As dangling-bond centre with one As, one Ga and one In neighbour near the interface of Al2O3 and As-terminated In0.5Ga0.5As(001), 0.9 Å deep in In0.5Ga0.5As, interface 1, top As-terminated In0.5Ga0.5As(001)/Al2O3 interface by HSE (remark: one site in one model; one charge is only metastable; the carrier is trapped on other atoms nearby; this method failed its lab check on Si and SiC) -> transition level above valence band of In0.5Ga0.5As (+1/0) -0.33 eV